Calculated properties

## a-InGaZnO₄, Zn atom (bonded to 4 O; 3.92 Å from the defect) at an O vacancy (charge 0; the missing O was bonded to 1 In and 3 Ga; nearest metals Ga at 1.8 Å, Ga at 2.3 Å, Ga at 2.3 Å, In at 2.4 Å and Ga at 3.6 Å)
r²SCAN results
remark: such values missed their lab check; a learned potential made the glass; it may ionize in a larger cell
quadrupole coupling C_Q of ⁶⁷Zn: 45.3 MHz
field-gradient asymmetry η: 0.30